Calculated properties

* La₁₁Rh₄Ga₉ (Cmmm): r²SCAN calculated bandgap energy 0.0 eV
* MgAu₂F₈ (C2/m): r²SCAN+rVV10 shifted to the HSE06 gap index of refraction at 589 nm for light polarized perpendicular to the ab-plane 1.52, refractive index along the b axis at 589 nm 1.77, RI at 589 nm (along a) 1.81